Calculated properties

Task: estimate the DFT (PBEsol) result for CuAu-ordered Ga2PAs.
Answer: hole eff. mass (directional harmonic avg.) 0.143 m0

Task: estimate the DFT (PBE) result for Cd3ZnTe2Se2 in Pm.
Answer: hole eff. mass (directional harmonic avg.) 0.184 m0